Within an optimally tuned hybrid (PBE-based, with a spin-orbit correction), Mg2Cd2Te3Se (P-4m2) is found to have a calculated difference between the minimum direct gap and the fundamental gap with the optimally tuned hybrid functional of 0.00 eV. V₂Ru (I4/mmm) was studied in DFT (r2SCAN), where its calculated VBM–CBM gap equals 0.0 eV. Within DFT (r2SCAN), Bi₈In₄CrNb₃O₂₈ (P1) (remark: the magnetic order is undecided) is found to have a net spin moment of 0.0 Bohr magnetons per atom. calcium peroxide (CaO₂) (Pa-3) was studied in DFT (r2SCAN), where its net spin moment equals 0.0 Bohr magnetons per atom. Within RPBE, the (110) surface of BaAg9Zn2 (I41/amd) (slab: large) (remark: relaxed again to a volume 8% larger than its try's) is found to have a RPBE adsorption energy of H of 0.021 eV. CdAlSbS (Pca2₁) was studied in r2SCAN+rVV10, where its shear modulus equals 24 GPa and its modulus of elasticity equals 62 GPa. Bᵢ in Cd₃BeSe₄ (P-43m) was studied in r2SCAN+rVV10 (remark: may include the filling of a band), where its binding energy (BE) of one additional B atom equals -4.11 eV. Within hybrid DFT (HSE06), Bi₃MnNb₁₂O₃₆ (P1) is found to have a calculated VBM–CBM gap of 2.7 eV. A (110)-oriented surface of Nb₃Bi (Pm-3n) was studied in DFT (r2SCAN), where its surface energy γ equals 1.9 J/m2. TeSO₄ (Cc) was studied in DFT (r2SCAN), where its high-frequency dielectric constant ε∞ equals 3.96, its lowest Γ-point optical vibrational wavenumber equals 78 cm-1 and its ω_max(Γ) with LO–TO splitting equals 1086 cm-1. Within r2SCAN, against HSE06's band edges, Sn_Ta in Li₂TaNbO₆ (R3) is found to have a donor ionisation energy (EC − ED) of 4.20 eV, an acceptor level position above Ev of 1.17 eV, a trap depth of the deepest defect level, relative to the nearest band edge of 1.17 eV, a defect emission peak energy of 2.61 eV and a classical energy barrier to non-radiative capture at the defect of 1.29 eV. Within hybrid DFT (HSE06), Sr3SiO5 (P4/ncc) is found to have a calculated Eg (direct) of 5.59 eV. barium zinc niobate (Ba₃ZnNb₂O₉) (P-3m1) was studied in hybrid DFT (HSE06), where its calculated Eg (direct) equals 4.57 eV. Within DFT (r2SCAN), Ti₄GaC₂ (P6₃/mmc) is found to have a net spin moment of 0.0 Bohr magnetons per atom. Within DFT-LDA, a (01-12)-oriented surface of CaHf(BO₃)₂ (R-3) is found to have a surface energy γ of 0.8 J/m2. Within DFT (r2SCAN), CaTiTeO₆ (P312) is found to have a separation between the self-trapped electron level and the bottom of the conduction band of 1.13 eV, an EST (electron) of 0.23 eV and a depth of the self-trapped electron level on Ti of 1.13 eV.